Simulation summary

In2AlAs2Bi (Cm) by DFT (r2SCAN) → softest optical mode frequency at q = 0 (negative if unstable) 36.73 cm^-1, lattice thermal conductivity (κ_xx + κ_yy + κ_zz)/3 at 300 K 7.573 W m-1 K-1, κ_l,avg (300 K, no isotope scattering) 7.577 W m-1 K-1
ZrPtO4 (I41md) by DFT (r2SCAN) → directionally averaged hole effective mass (harmonic mean) 1.581 mₑ
γ-Si3N4 (Fd-3m), +2.4% uniaxial strain along [001], other dimensions held by HSE06+BSE → 589 nm refractive index with excitonic contributions included 2.277 [expt.: unstrained Si3N4 (amorphous): refractive index 2.05 (infrared)]
FrPdH2 (Cmcm) by hybrid DFT (HSE06) → atomic volume 23.8 A^3/atom
LuAuO2 (R-3m) by hybrid DFT (HSE06) (remark: doubtful: two programs disagree under PBEsol) → calculated band gap 3.62 eV
AlSn3Cu2 (Fmm2), uniaxial [010] strain of -1.2% by PBEsol+D3 → near-Fermi-level density of states (DOS, window half-width ≈ 0.2 eV) 0.367 states/eV per atom
NaZn2GaO4 (I-42m), -1% equibiaxial strain in (110) by DFT (PBEsol) → atomic volume 12.1 A^3/atom
Ag3AlGa2O6 (C2/m) by DFT (r2SCAN) → atomic volume 11.7 A^3/atom
Mo7Ir (Pm-3), on the lattice of Ta7Ir by optB88-vdW (remark: doubtful) → near-Fermi-level density of states (DOS, window half-width ≈ 0.2 eV) 0.879 states/eV per atom
IrRhZnGa (F-43m), -3% equibiaxial strain in (110) by DFT (PBEsol) → atomic volume 12.9 A^3/atom
ordered In0.5Ga0.5P0.5Sb0.5 (P3m1) by r2SCAN+D3(BJ) → calculated band gap 0.39 eV
In3Al2P2Bi3 (R3m) by MACE-MPA-0 (machine-learned potential) → elastic constant C44 11.84 GPa, isotropic Poisson ratio (VRH) 0.378, polycrystalline longitudinal sound velocity 3.239 km s⁻¹, speed of sound (shear waves, polycrystal) 1.435 km s⁻¹, Debye temperature derived from elastic moduli 153.5 K
TiPtAuCu (I-4m2) by DFT (r2SCAN) (remark: doubtful) → electron-phonon resistivity at 300 K 40.8 μΩ-cm
Fr2TlScCl6 (Fm-3m) by PET-MAD-S 1.6+D3(BJ) (machine-learned potential) → ΔE_f -2.25 eV atom⁻¹
Mg3GaN (Pm-3m) by DFT (PBEsol) → electron-phonon resistivity at 300 K 14.6 μΩ-cm
LiHgBiF6 (P3), uniaxial [0001] strain of -0.5% by HSE06+BSE → electron–hole binding energy of the lowest direct excitonic state 1.240 eV, lowest dipole-allowed exciton energy 4.457 eV, 589 nm refractive index with excitonic contributions included 1.928
TaIrCu4 (F-43m) by DFT (r2SCAN) → atomic volume 12.6 A^3/atom
In7Sn2 (P-31m), +1.6% biaxial strain in the (11-20) plane, other dimensions held by DFT (r2SCAN) → mean NN distance 3.340 Å, shortest center-to-vertex distance in the Sn coordination polyhedron 3.339 Å, longest Sn bond length in the first coordination shell 3.441 Å
Sr4IrAu (P4/mmm) by hybrid DFT (HSE06) (remark: doubtful: it includes the strain energy of another functional's geometry) → ΔE_f -0.31 eV atom⁻¹
Au2AgSn (Pm) by DFT (PBEsol) (remark: without LO-TO splitting) → highest Γ-point phonon frequency 154 cm^-1
AgCuF6 (P312), +1.2% shear strain between [11-20] and [1-100] by SCAN+rVV10 (remark: doubtful: the run may have ended in a false, metastable or unconverged electronic or spin state) → calculated band gap 0.00 eV
LiCa4B3N6 (Im-3m) by DFT (r2SCAN) → lattice parameter a 7.085 Å, mass per unit volume 2.649 g/cm3, mean NN distance 1.741 Å [expt.: a = 7.115 Å (cubic), density 2.626 g/cm³ (cubic, X-ray density)]
ordered Cs0.5Rb0.5H (R3m) by MACE-MPA-0 (machine-learned potential) → softest optical mode frequency at q = 0 (negative if unstable) 42.29 cm^-1
Ta7Pt (I4/mmm), -1% uniaxial strain along [100] by DFT (PBEsol) (remark: without LO-TO splitting) → highest Γ-point phonon frequency 192 cm^-1